First-principles data

Boltzmann equation in PET-OMat, on a structure that the potential relaxed and DFT didn't gives the manganese fluoride Mn2F5 in No. 2 (temperature: 300) a max-to-min anisotropy ratio of the phonon thermal conductivity at 300 K from BTE calculations with a machine-learned force field of 2.93, an average fractional linewidth Γ/ω at T = 300 K from the phonon BTE with an ML potential of 7.9 %, a relative coherence contribution to the lattice thermal conductivity at 300 K (BTE, machine-learned potential) of 34 %, a fractional four-phonon scattering rate Γ4/Γ_tot of heat-carrying phonons at 300 K from the Boltzmann transport equation (BTE) using an ML interatomic potential of 18 % and a MFP below which phonons contribute 50% of κ_lat at 300 K (ML potential, BTE) of 3.7 nm.